Compound & Space group & Case & Method & Calculated band-gap energy [eV] \\
\hline
ZnV2Ga4 & I4/mmm & using the MgV2Ga4 cell parameters & r2SCAN meta-GGA & 0.00 \\